Computed values

transition-state theory with Eckart tunneling on PW6B95-D3(BJ)//ωB97X-D3(BJ) run on protolytic cleavage of a ligand from Ti(CH3)Cl3 by (CH3)2NNH2 yielding Ti(CH3N(CH3)NH)Cl3 and CH4 in the gas phase (remark: the same calculation in ωB97M-V missed its lab check on rates) finished: log₁₀ of the rate coefficient in cm³ molecule⁻¹ s⁻¹ at 100 °C in the high-pressure limit = -20.7, log₁₀ of the rate coefficient in cm³ molecule⁻¹ s⁻¹ at 200 °C in the high-pressure limit = -19.8, log₁₀ of the rate coefficient in cm³ molecule⁻¹ s⁻¹ at 300 °C in the high-pressure limit = -19.1, log₁₀ of the rate coefficient in cm³ molecule⁻¹ s⁻¹ at 400 °C in the high-pressure limit = -18.6
transition-state theory with Eckart tunneling on ωB97M-V//ωB97X-D3(BJ) run on the gas-phase protolysis Pt(CH3)3Cp + HI → Pt(CH3)3I + CpH (remark: this method missed its lab check on rates) finished: log₁₀ of the rate coefficient in cm³ molecule⁻¹ s⁻¹ at 100 °C in the high-pressure limit = -25.9, log₁₀ of the rate coefficient in cm³ molecule⁻¹ s⁻¹ at 200 °C in the high-pressure limit = -23.4, log₁₀ of the rate coefficient in cm³ molecule⁻¹ s⁻¹ at 300 °C in the high-pressure limit = -21.8, log₁₀ of the rate coefficient in cm³ molecule⁻¹ s⁻¹ at 400 °C in the high-pressure limit = -20.6
transition-state theory with Eckart tunneling on PW6B95-D3(BJ)//ωB97X-D3(BJ) run on Pt(CH3)2(CO)2 + AlH3 → PtH(CH3)(CO)2 + AlH2(CH3) (gas-phase ligand exchange) (remark: not checked against measurements; a lower saddle may exist; overstated, as the saddle lies below the reactants) finished: log₁₀ of the rate coefficient in cm³ molecule⁻¹ s⁻¹ at 100 °C in the high-pressure limit = -10.0, log₁₀ of the rate coefficient in cm³ molecule⁻¹ s⁻¹ at 200 °C in the high-pressure limit = -10.7, log₁₀ of the rate coefficient in cm³ molecule⁻¹ s⁻¹ at 300 °C in the high-pressure limit = -11.2, log₁₀ of the rate coefficient in cm³ molecule⁻¹ s⁻¹ at 400 °C in the high-pressure limit = -11.5
transition-state theory with Eckart tunneling on r²SCAN-D4//ωB97X-D3(BJ) run on the gas-phase abstraction Pt(MeCp)(CH3)3 + O → Pt(MeCp)(CH2)(CH3)2 + OH (remark: not checked against measurements) finished: log₁₀ of the rate coefficient in cm³ molecule⁻¹ s⁻¹ at 100 °C in the high-pressure limit = -9.2, log₁₀ of the rate coefficient in cm³ molecule⁻¹ s⁻¹ at 200 °C in the high-pressure limit = -9.2, log₁₀ of the rate coefficient in cm³ molecule⁻¹ s⁻¹ at 300 °C in the high-pressure limit = -9.2, log₁₀ of the rate coefficient in cm³ molecule⁻¹ s⁻¹ at 400 °C in the high-pressure limit = -9.3
transition-state theory with Eckart tunneling on ωB97M-V//ωB97X-D3(BJ) run on the gas-phase insertion SiCl4 + GeH2 → GeH2ClSiCl3 (remark: this method missed its lab check on rates; may be far slower at low pressure) finished: log₁₀ of the rate coefficient in cm³ molecule⁻¹ s⁻¹ at 100 °C in the high-pressure limit = -15.8, log₁₀ of the rate coefficient in cm³ molecule⁻¹ s⁻¹ at 200 °C in the high-pressure limit = -15.3, log₁₀ of the rate coefficient in cm³ molecule⁻¹ s⁻¹ at 300 °C in the high-pressure limit = -15.0, log₁₀ of the rate coefficient in cm³ molecule⁻¹ s⁻¹ at 400 °C in the high-pressure limit = -14.7
transition-state theory with Eckart tunneling on PBE0-D3(BJ)//ωB97X-D3(BJ) run on the gas-phase ligand exchange Hf(N(CH3)2)3Cp + AlH3 → HfH(N(CH3)2)3 + AlH2Cp (remark: not checked against measurements; in ωB97M-V at 300 °C it's limited by the products' separation, so only an upper bound; overstated, as the saddle lies below the reactants; the pair may be trapped as a complex) finished: log₁₀ of the rate coefficient in cm³ molecule⁻¹ s⁻¹ at 100 °C in the high-pressure limit = -18.5, log₁₀ of the rate coefficient in cm³ molecule⁻¹ s⁻¹ at 200 °C in the high-pressure limit = -16.1, log₁₀ of the rate coefficient in cm³ molecule⁻¹ s⁻¹ at 300 °C in the high-pressure limit = -14.6, log₁₀ of the rate coefficient in cm³ molecule⁻¹ s⁻¹ at 400 °C in the high-pressure limit = -13.6
transition-state theory with Eckart tunneling on PBE0-D3(BJ)//ωB97X-D3(BJ) run on ligand exchange Mo(N(CH3)2)4 + Al(CH3)3 → Mo(N(CH3)2)3(CH3) + Al(N(CH3)2)(CH3)2 in the gas phase (remark: not checked against measurements; overstated, as the saddle lies below the reactants) finished: log₁₀ of the rate coefficient in cm³ molecule⁻¹ s⁻¹ at 100 °C in the high-pressure limit = -16.1, log₁₀ of the rate coefficient in cm³ molecule⁻¹ s⁻¹ at 200 °C in the high-pressure limit = -15.8, log₁₀ of the rate coefficient in cm³ molecule⁻¹ s⁻¹ at 300 °C in the high-pressure limit = -15.6, log₁₀ of the rate coefficient in cm³ molecule⁻¹ s⁻¹ at 400 °C in the high-pressure limit = -15.4
transition-state theory with Eckart tunneling on PBE0-D3(BJ)//ωB97X-D3(BJ) run on reaction of MoCl4F with HF to form MoCl3F2 and HCl in the gas phase (remark: the same calculation in ωB97M-V missed its lab check on rates) finished: log₁₀ of the rate coefficient in cm³ molecule⁻¹ s⁻¹ at 100 °C in the high-pressure limit = -15.3, log₁₀ of the rate coefficient in cm³ molecule⁻¹ s⁻¹ at 200 °C in the high-pressure limit = -14.8, log₁₀ of the rate coefficient in cm³ molecule⁻¹ s⁻¹ at 300 °C in the high-pressure limit = -14.5, log₁₀ of the rate coefficient in cm³ molecule⁻¹ s⁻¹ at 400 °C in the high-pressure limit = -14.2